An In atom (bonded to 6 O at 2.09 to 2.24 Å) in a-InGaO (In:Ga = 3:1) (sample 8, generated by quenching, no defect introduced) was studied in HSE06 on r²SCAN geometries (remark: such values missed their lab check, which had only other elements; a learned potential made the glass), where its ¹¹⁵In nuclear quadrupole coupling constant (C_Q) equals -171 MHz.

An O atom (neighbours In at 2.22 Å (which has 6 O), In at 2.22 Å (5 O), In at 2.25 Å (6 O), In at 2.29 Å (5 O); 2.43 Å from the defect) at an O vacancy (charge +2; the missing O was bonded to 3 In; nearest metals In at 2.3 Å, In at 2.4 Å, In at 2.4 Å, In at 3.2 Å and In at 3.5 Å) in a-InZnO (In:Zn = 5:1) was studied in LAK ΔSCF on r²SCAN geometries (remark: not checked against measurements; a learned potential made the glass; without the cell's charged background, about 0.2 eV higher per unit of positive charge), where its O 1s binding energy relative to the average for oxygen in the defect-free film equals 0.34 eV.

Within DFT-HSE06, the Ar(i) defect in orthorhombic MoO3 (remark: a lower state may be missing; the carriers may be the host's own; a charge may not be stable; a further charge may be stable; this method missed its lab check) is found to have a lowest stable defect charge state of -1 e.

the aqueous reaction of water with the AlN model cluster Al(OH)F(H2O)-NHAl(OH)2(H2O) that breaks the Al–N bond (hydrolysis pathway, in pure water, 3 extra water molecules treated explicitly) was studied in PBE0-D3(BJ)/SMD//B3LYP-D4 (remark: this method missed its lab check; includes the metal's uptake of water; the metal may hold too few waters; forms with a further bridge, which can be much lower, were left out), where its Gibbs free energy of the reactant complex relative to the separated reactants at 25 °C equals -14.0 kJ/mol, its Gibbs energy of activation Δ‡G from separated reactants (aluminum–nitrogen bond cleavage, T = 25 °C) equals 34.3 kJ/mol and its relative free energy of the product complex (PC) at 25 °C, with the sum of the isolated reactants set to zero equals -63.4 kJ/mol.

Within ωB97X-D3(BJ), the transition state of the gas-phase ligand exchange RhCl3 + In(CH3)3 → Rh(CH3)Cl2 + In(CH3)2Cl (singlet path) is found to have a bond-forming In···Cl distance of 2.52 Å and a Mayer bond index for the forming In-Cl bond of 0.42.

Within r²SCAN+rVV10, one H2 molecule in amorphous Ta3N5 (remark: not checked against measurements; a learned potential made the glass; for the intact gas, which may also react with the glass; may be too low, as a cell with no path isn't counted) is found to have a median permeation barrier over 2 cells (highest point on the lowest-barrier path through the glass, relative to the free gas) of 1.76 eV, a median ZPE-corrected permeation barrier over 2 cells, from the free gas to the highest point of the easiest path through the amorphous network of 1.94 eV, a median percolation barrier for diffusion through 2 glass cells, each measured from its deepest site of 1.76 eV and an E_diff incl. ZPE (top of easiest path through the glass vs. lowest site, median of 2 cells) of 1.83 eV.

an H interstitial near where pseudomorphic In0.5Ga0.5As meets the (001) face of InP (7.0 Å into the InP from interface 1, bonded to 1 P at charge +1, bonded to 1 In at charge -1, Fermi level at the VBM of In0.5Ga0.5As, against H2 molecules) was studied in DFT-r2SCAN (remark: one site in one model; its depth differs with its charge; not checked against measurements), where its formation energy (q = +1) equals 0.79 eV and its formation energy (q = -1) equals 1.97 eV.

Within LAK on r²SCAN geometries, a Ga atom (bonded to 4 O; to 5 O without the defect; 3.89 Å from the defect) at an O vacancy (charge +2; the missing O was bonded to 2 Ga and 1 Zn; nearest metals Ga at 2.1 Å, Ga at 2.5 Å, Zn at 2.6 Å, Ga at 2.9 Å and Ga at 3.3 Å) in amorphous Ga-Zn oxide (Ga:Zn = 5:1) (remark: such values missed their lab check; a learned potential made the glass; includes a lasting rearrangement of the glass) is found to have a ⁷¹Ga quadrupolar coupling constant C_Q of -19.6 MHz.

gaseous Mo(NCMe)2⁻ (quartet, anion of: bis(acetonitrile)molybdenum) was studied in ωB97X-D3(BJ), where its N–Mo–N angle equals 149 degrees.

Within optB88-vdW//rev-vdW-DF2, Al(CH3)3* dissociation into Al(CH3)2* and CH3* on the Al/Ru-terminated RuAl(110) surface (remark: this method puts whole depositions too far uphill) is found to have a Δ_rE for separately adsorbed species of -0.26 eV.

One Cl2 molecule in amorphous phase of GeS2 (at the top of the barrier in one periodic cell's bottleneck, closest contact 3.04 Å between Cl of the gas and S of the glass, opening centred 1.77 Å from the nearest atom of the undisturbed structure) was studied in r²SCAN+rVV10 (remark: a learned potential made the glass; for the intact gas, which may also react with the glass; the gas reacts beyond the saddle; the barrier is only a lower bound for its path), where its net charge of the molecule from Bader analysis equals -0.06 e, its bond length of the molecule equals 1.994 Å, its maximum displacement magnitude among the glass matrix atoms equals 1.53 Å and its glass-network distortion energy ΔE_dist equals 0.82 eV.

Within rev-vdW-DF2, CH2 on Ru(0001) in the presence of preadsorbed Cp (1.9 × 10¹⁴ cm⁻²) (1.59 nm² of surface per periodic cell) is found to have a shortest adsorbate-to-substrate C–Ru bond distance of 2.06 Å, a shortest adsorbate-to-substrate H–Ru bond distance of 1.82 Å and a longest intra-adsorbate C-H bond length of 1.22 Å.

the reaction of SiCl4 with HBr to form SiBrCl3 and HCl in the gas phase was studied in ωB97X-D3(BJ), where its length of the newly formed Si–Br bond in the first product equals 2.18 Å, its Si–Br Mayer bond order in the first product (new bond) equals 1.25, its first product's Hirshfeld charge on silicon equals 0.32 e, its new H–Cl bond length in the second product equals 1.28 Å and its Mayer bond order of the new H-Cl bond in the second product equals 0.99.

the aqueous oxidation of the Si-Ge bond of Si(OH)3-GeH3 (a cluster model of SiGe) by H2O2 with HCl (3 further explicit waters, etchant at 1 mol/L, its parts already together, multistep oxidation) was studied in PBE0-D3(BJ)/SMD//B3LYP-D4 (remark: this method missed its lab check), where its Gibbs free energy of the reactant complex relative to the separated reactants at 25 °C equals 8.9 kJ/mol, its free energy of activation from the separated reactants to the first transition state at 25 °C (Si–O bond formation with 2 hydrogen transfers) equals 58.7 kJ/mol, its G_rel of the intermediate (adduct, 25 °C, separated reactants as reference) equals 53.6 kJ/mol, its Gibbs free energy change from the free reactants to the second transition state (Ge–O bond forms as the Si–Ge and O–O bonds break and hydrogen is transferred) at 25 °C equals 75.3 kJ/mol and its relative free energy of the product complex (PC) at 25 °C, with the sum of the isolated reactants set to zero equals -457.4 kJ/mol.

A Zn atom (bonded to 4 O; 3.99 Å from the defect) at interstitial H (charge -1; as H on metal; nearest metals Zn at 1.6 Å, Ga at 1.8 Å, In at 3.1 Å, In at 3.3 Å and In at 3.3 Å) in amorphous In-Ga-Zn oxide (In:Ga:Zn = 3:1:1) was studied in LAK on r²SCAN geometries (remark: such values missed their lab check; a learned potential made the glass; usually not the lowest form at this charge), where its ⁶⁷Zn quadrupolar coupling constant C_Q equals 23.5 MHz.

Within PBEsol on r²SCAN geometries, Y migration by the vacancy mechanism in Ni2Si (Pnma) (on Ni's site, paired with a vacancy of Ni, axes b < a < c) (remark: the same calculation in r2SCAN missed its lab check; an upper bound) is found to have an extrinsic diffusion activation energy (fixed vacancy concentration) of 1.06 eV.

Within HSE06 on r²SCAN geometries, a Ga atom (bonded to 6 O at 1.91 to 2.19 Å) in non-crystalline In–Ga–Zn oxide with [In]:[Ga]:[Zn] = 1:4:1 (sample 6, generated by quenching, no defect introduced) (remark: such values missed their lab check; a learned potential made the glass) is found to have a ⁷¹Ga quadrupolar coupling constant C_Q of 18.5 MHz.

Within G0W0@ωB97X-D3(BJ)//ωB97X-D3(BJ), gaseous CHCl=CHCl (name: (Z)-1,2-dichloroethylene) is found to have a negative of the energy of occupied level 1 relative to vacuum, counted from the highest, degenerate levels grouped of 9.9 eV, a negative of the energy of occupied level 2 relative to vacuum, counted from the highest, degenerate levels grouped of 11.8 eV, a negative of the energy of occupied level 3 relative to vacuum, counted from the highest, degenerate levels grouped of 12.1 eV, a negative of the energy of occupied level 4 relative to vacuum, counted from the highest, degenerate levels grouped of 12.6 eV, a negative of the energy of occupied level 5 relative to vacuum, counted from the highest, degenerate levels grouped of 14.0 eV and a negative of the energy of occupied level 6 relative to vacuum, counted from the highest, degenerate levels grouped of 14.3 eV.

the aqueous cleavage of the Si-O bond of Si(NH2)(OH)2-OSiH3 (a cluster model of silicon oxynitride) by water (helped by NH3) (3 further explicit waters, etchant at 1 mol/L, associative path) was studied in B3LYP-D4/C-PCM (remark: this method missed its lab check; probably overstates the barrier, as another protonated group would leave first), where its Gibbs free energy increase at 25 °C between the two points that define the ωB97M-V barrier equals 46.6 kJ/mol.

Sc(Hf)–V(O) in ZrHfO4 (#7) (at an O site coordinated by 2 Hf and 2 Zr (mean distance 2.19 Å), magnetic moment 0 μB in charge state -1 and 1 μB in charge state -2) was studied in DFT-HSE06 (remark: the pair isn't bound at some charges; from an extrapolated curve; such values missed their lab check), where its Franck–Condon energy E_FC in final charge state -2, from the ground-state geometry of initial charge state -1 equals 0.69 eV and its Huang–Rhys factor on the q = -2 potential energy surface, starting from the q = -1 structure equals 16.

Within r²SCAN on HSE06 geometries, Bi(Si)–N(i) in diamond cubic Si (charge +1, spin 1/2, about Cs symmetry, nucleus: Si with 3 Si at 2.34 Å and 1 Bi at 2.71 Å, 6.0 Å from the atom with the most spin) (remark: sensitive to the k-mesh; the isotropic part lacks core polarization) is found to have an isotropic ²⁹Si hyperfine parameter A_iso of -78.5 MHz and an anisotropic HF interaction constant b for ²⁹Si (defined by A∥ = a + 2b) of -21.1 MHz.

Within r²SCAN on r²SCAN+rVV10 geometries, one He atom in amorphous phase of MgSiO3 (lowest-energy interstitial site of one cell, centre 2.64 Å from the nearest pristine host atom, shortest contact with the host He···O 2.67 Å) (remark: not checked against measurements; a learned potential made the glass) is found to have a solution energy (relative to the free gas, negative if bound) of 0.07 eV.

Within DFT-HSE06, a Si vacancy near the interface of Si3N4 on Si(001) (3.8 Å into the Si from interface 1) (remark: one site in one model; a metastable level; the defect moves or rebonds away from this site; includes a wider rearrangement of the stack; the carrier is trapped on other atoms nearby; this method missed its lab check) is found to have a Fermi energy relative to the Si VBM at which charge states +1 and 0 are equally stable of 0.05 eV.

the scission of the Si–O bond of Si(C6H5)(OH)2-OSiH3, a cluster model of a low-κ film or a silane monolayer, by HF together with H3O⁺ in water (3 more waters included explicitly, 1 mol dm⁻³ etchant with its components already associated, proceeds associatively) was studied in PBE0-D3(BJ)/SMD//B3LYP-D4 (remark: this method missed its lab check; the change with temperature is unreliable), where its log₁₀(k_TST/s⁻¹) per bond (80 °C, [preassociated etchant] = 1 M) equals 2.9.

Within rev-vdW-DF2, the splitting of CH2NH2* into CH2* and NH2* on the scandium/silicon-terminated (010) face of ScSi (c the shortest axis, b the longest) (remark: not checked against measurements) is found to have a Δ_rE for separately adsorbed species of -0.59 eV.

thermal ALD of NiSi on Ni/Si-terminated NiSi(010) (axes b < a < c) from Ni(CO)4, then SiH3CH3 (doses: 10 Pa for 2 s then 100 Pa for 10 s, with 5 s purges) was studied in a mean-field microkinetic model on rev-vdW-DF2 (worse than guessing on published processes) (remark: this model missed its lab check; growth from the precursor alone may be false; the model has no sink for the precursor's carbon, so any that stays limits growth; saturation is unsure, as dense layers rebuild the surface; no growth of NiSi, with solid C favoured; that may be false, as this functional puts deposition too far uphill; a gap in growth may be false, as a full layer can jam in the model), where its net Ni atom uptake per ALD cycle at 200 °C equals 0.00 atoms/nm², its net Si atom uptake per ALD cycle at 200 °C equals 0.00 atoms/nm², its net Ni atom uptake per ALD cycle at 300 °C equals 0.00 atoms/nm² and its net Si atom uptake per ALD cycle at 300 °C equals 0.0078 atoms/nm².

Within harmonic transition-state theory on r²SCAN+rVV10//rev-vdW-DF2, the reaction Ni(Cp)* → Ni(cyclo[CCHCHCHCH])* + H* on Si-terminated NiSi2(111) precovered with 15.6 Ni per nm² (1.15 nm² of surface per periodic cell) (remark: the same calculation in rev-vdW-DF2 missed its lab check on clean surfaces' barriers) is found to have a log₁₀ of the forward rate constant k_f (s⁻¹) at 200 °C of 4.6, a log₁₀ of the forward rate constant k_f (s⁻¹) at 300 °C of 5.9, a log₁₀ of the forward rate constant k_f (s⁻¹) at 400 °C of 6.9 and a lg(k_rev/s⁻¹) at 300 °C, site-normalised, unit coverages of 12.0.

Within HSE06//r²SCAN+rVV10, the removal of one surface atom as AsO(g) on clean GaAs(110) surface after uptake of 0.7 O atoms/nm² (simulation cell with a 1.35 nm² cross-section parallel to the surface) (remark: not checked against measurements; a rebuilt layer, which a real surface needn't reach; an upper bound) is found to have an energy cost of removal at the easiest site found, with any ligands abstracted from the surface of 4.38 eV.

An O atom (neighbours Ga at 1.90 Å (which has 4 O), Ga at 1.91 Å (4 O), Zn at 1.95 Å (4 O), Zn at 2.27 Å (4 O); 1.59 Å from the defect) at an O vacancy (charge +2; the missing O was bonded to 1 In, 1 Ga and 2 Zn; nearest metals Zn at 2.1 Å, Zn at 2.3 Å, Ga at 2.3 Å, In at 2.6 Å and Ga at 2.9 Å) in non-crystalline In–Ga–Zn oxide with [In]:[Ga]:[Zn] = 1:1:4 was studied in LAK with a full core hole on r²SCAN geometries (remark: such values missed their lab check; a learned potential made the glass), where its O K-edge onset energy relative to that of the same atom in the defect-free cell equals 0.41 eV and its O K-edge XANES centroid shift (same atom, with defect minus without) equals -0.39 eV.

Within optB88-vdW//rev-vdW-DF2, the surface reaction CCHC(ads) → CHC(ads) + C(ads) on oxygen-covered Rh(211) (19.7 O atoms/nm²) (1.07 nm² of surface per periodic cell) (remark: the same calculation in rev-vdW-DF2 missed its lab check on clean surfaces' barriers; the surface itself rearranges; the layer rearranges into a higher form than its reference, and a lower one may exist; an adsorbed state may be short-lived; may include a further rebuilding of the surface) is found to have a transition-state energy relative to the separately adsorbed products of 1.51 eV.

The band of the O-H stretch of weakly hydrogen-bonded OH bonded to Si (the lower in wavenumber of 2 such; one mode per cell) at the reacting site after the step O-Ru(C5H5)* + HCOOH → O-Ru(O2CH)* + CpH (earlier: RuCp2 binds at O-H and loses Cp as CpH) on α-cristobalite SiO2(101) with a single-silanol density of 4.9 nm⁻² (cell covering 1.6 square nanometres) was studied in r²SCAN+rVV10 (remark: such values missed their lab check in r2SCAN+rVV10; the product may have lower forms; rough for a hydrogen-bonded group), where its anharmonicity-corrected wavenumber (Morse model) equals 3496 cm-1.

C(Al)–Zr(Al) in α-Al2O3 (charge -1, spin 1/2, about C1 symmetry, nucleus: O with 1 C at 1.28 Å and 3 Al at 1.90 to 2.23 Å, 1.28 Å from the atom with the most spin) was studied in DD-PBE0 on HSE06 geometries (remark: this charge is never the stable one), where its isotropic hyperfine parameter a for ¹⁷O equals -10.6 MHz, its anisotropic ¹⁷O hyperfine coupling constant b (A∥ = a + 2b) equals -15.9 MHz and its net spin within the atom's Voronoi cell equals 0.081 electrons.